First-principles data

Compound; Symmetry; Method; Result
tetragonal Zr4CoRu3; P4/mmm; r2SCAN; "resistivity times mean free path along worst axis 24.8 ×10⁻¹⁶ Ω m²; spin polarisation of current 12 %"
tetragonal BaYNiO4; I4mm; r2SCAN+U; "resistivity times mean free path along worst axis 309 ×10⁻¹⁶ Ω m²; spin polarisation of current 100 %"
orthorhombic SrAg3Au; Cmcm; r2SCAN; resistivity times mean free path along worst axis 19.2 ×10⁻¹⁶ Ω m²
hexagonal LaZrNi8B2; P6/mmm; r2SCAN; resistivity times mean free path along worst axis 23.7 ×10⁻¹⁶ Ω m²
monoclinic Y6Ge2AsTe3; C2/m; r2SCAN+rVV10; resistivity times mean free path along worst axis 46.7 ×10⁻¹⁶ Ω m²
tetragonal La2PdAl7; I4_1md; r2SCAN; resistivity times mean free path along worst axis 49.3 ×10⁻¹⁶ Ω m²
tetragonal CoNi2Zn4; I4/mmm; r2SCAN; resistivity times mean free path along worst axis 22.7 ×10⁻¹⁶ Ω m²
Y3Cu3Ga8; Immm; r2SCAN; resistivity times mean free path along worst axis 34.5 ×10⁻¹⁶ Ω m²
orthorhombic CaRh5As2; Immm; r2SCAN; resistivity times mean free path along worst axis 19.5 ×10⁻¹⁶ Ω m²
orthorhombic CaAu2Sb; Pmmm; r2SCAN; resistivity times mean free path along worst axis 44.1 ×10⁻¹⁶ Ω m²
tetragonal Pt5ZnBi; P4/mmm; r2SCAN; resistivity times mean free path along worst axis 19.5 ×10⁻¹⁶ Ω m²
orthorhombic Sr3Ga2Si2; Immm; r2SCAN; resistivity times mean free path along worst axis 251 ×10⁻¹⁶ Ω m²
monoclinic La4GeBi2Se; P2/m; r2SCAN+rVV10; resistivity times mean free path along worst axis 133 ×10⁻¹⁶ Ω m²
monoclinic Sc2Fe2CP2; C2/m; r2SCAN; resistivity times mean free path along worst axis 29.6 ×10⁻¹⁶ Ω m²
rhombohedral Ti3PtC; R-3c; r2SCAN; resistivity times mean free path along worst axis 30.2 ×10⁻¹⁶ Ω m²
tetragonal HfCrSi; P4/nmm; r2SCAN; resistivity times mean free path along worst axis 52.2 ×10⁻¹⁶ Ω m²
hexagonal VRh3; P6_3/mmc; r2SCAN; resistivity times mean free path along worst axis 10.1 ×10⁻¹⁶ Ω m²
hexagonal TiAl3C3; P6_3/mmc; r2SCAN; resistivity times mean free path along worst axis 542 ×10⁻¹⁶ Ω m²
tetragonal MoPd6In; P4/mmm; r2SCAN; resistivity times mean free path along worst axis 48.4 ×10⁻¹⁶ Ω m²
monoclinic Cu3S2; Cm; r2SCAN; resistivity times mean free path along worst axis 29.3 ×10⁻¹⁶ Ω m²
ZrTi2ZnN; P4/mmm; r2SCAN; "resistivity times mean free path along worst axis 19.9 ×10⁻¹⁶ Ω m²; spin polarisation of current -55 %"
rhombohedral Fe4NiGe2; R-3m; r2SCAN; "resistivity times mean free path along worst axis 16.1 ×10⁻¹⁶ Ω m²; spin polarisation of current 61 %"
monoclinic YCI; C2/m; r2SCAN+rVV10; resistivity times mean free path along worst axis 342 ×10⁻¹⁶ Ω m²
Pt2AuIn4; R-3m; r2SCAN; resistivity times mean free path along worst axis 13.8 ×10⁻¹⁶ Ω m²